Computed values

non-crystalline SiO₂ with 4.1 surface OH groups per square nanometer, reaction [C2HN3]H* + RuO4 → [C2HN3]ORuO2(OH)* at a full inhibitor layer of 1,2,4-triazole (bound by triazole + OH* → C2H2N3* + H2O; 3.4 per nm²), 1.45 nm² slab cell, gas phase at 10 Pa
functional: transition-state theory on r2SCAN+rVV10
remark: not checked against measurements; one patch of a glass that a learned potential made; the slab has a lower form; with estimated vibrations
kB T² d ln k/dT for the reaction from the adsorbed state at 250 °C: 1.09 eV
log₁₀ of the Arrhenius prefactor for the surface reaction starting from the adsorbed state, in s⁻¹, at 250 °C: 11.7
base-10 logarithm of the unimolecular rate constant from the adsorbed state in s⁻¹ at 250 °C: 1.2
base-10 logarithm of the reverse rate coefficient in s⁻¹ at 250 °C: -8.7
log10 of the reactive sticking coefficient at 250 °C: -10.1